When an N atom (bonded to P and 3 In of the surface) of reacted NF3 (split into N (on In and P), 2 × F (on P) and F (on In)) on bare InP(110) (coverage 0.68 per nm²) is calculated with r²SCAN+rVV10 (remark: other products may be lower), the distance from adsorbate N to the bonded surface P atom is 1.66 Å, the min. N-In bond length (to surface) is 2.23 Å, the longest N–In bond length to the surface is 2.43 Å and the vertical distance above the highest heavy atom of the adsorbate-free surface is -0.7 Å.